Calculated properties

Crystal; Symmetry; System; Functional; Remark; Electron effective mass [m_e]
KYIn2I6; R3, no. 146; -; HSE; doubtful; 1.62
H8N2ClF; F-43m, no. 216; at 5 GPa; GGA-PBEsol; -; 0.43
PS3F; Pc; -; PBEsol+D3(BJ); -; 1.85
ordered CaSrSi0.5Ge0.5; P-4m2, no. 115; -; AK13; doubtful; 0.86
carbon bisulfide; Pbcn, no. 60; at 6 GPa; HSE06+D3(BJ); -; 0.71
ordered Ge1.5Si1.5N4; R3, no. 146; -3% uniaxial strain along [0001]; GGA-PBEsol; -; 0.38
WSnO4; P213; -; GGA-PBEsol; -; 3.59
SrCaTiO4; Cmcm, no. 63; on the lattice of SrCaGeO4; r²SCAN; doubtful; 0.60
B7As3Sb4; R3; -; HSE; -; 0.29
MgZn2Cl6; C2/m; -0.75% biaxial strain in the (001) plane; HSE; -; 0.41
CdZnPbSe4; I-4, no. 82; -; HSE; -; 0.14
NaIn2Cl3; Immm, no. 71; -; LAK; -; 0.47
ordered SrZr0.75Ti0.25O3; P4/mmm, no. 123; at 2 GPa; AM05; -; 0.69
Cs2TeAt6; I4/m, no. 87; on the lattice of Rb2TeAt6; OFR2; -; 0.26
BaLi2HfSe4; I-42m, no. 121; -; r²SCAN; -; 0.85
ordered Ba0.5Sr0.5PbSe2; P2/m, no. 10; -; HSE; -; 0.24